Calculated properties

MgO (Pm-3m) was studied in BLYP, where its energy difference ΔE vs. the rock salt (B1) structure equals 799.9 meV/atom.

Within BLYP, NiAs-type BaO (P6_3/mmc) (initial structure: P63/mmc) is found to have an energy difference ΔE vs. the rock salt (B1) structure of 47.76 meV/atom.

B2 SrTe was studied in PET-MAD-S 1.6 (machine-learned potential), where its energy difference ΔE vs. the rock salt (B1) structure equals 268.7 meV/atom.

Within N12, SrO (P6_3/mmc) (B4-type starting model) is found to have an energy difference ΔE vs. the rock salt (B1) structure of 53.44 meV/atom.

CaO (Cmcm) was studied in OFR2, where its energy difference ΔE vs. the rock salt (B1) structure equals 96.04 meV/atom.

Within HSEsol, TiN (R3m) (remark: doubtful: it includes the strain energy of another functional's geometry) is found to have an energy difference ΔE vs. the rock salt (B1) structure of 84.09 meV/atom.

Within RPA@r2SCAN, RbI (F-43m) is found to have an energy difference ΔE vs. the rock salt (B1) structure of 152.6 meV/atom.